Calculated properties

orthorhombic MoCo [#51]
functional: r2SCAN
formation enthalpy: 0.17 eV per atom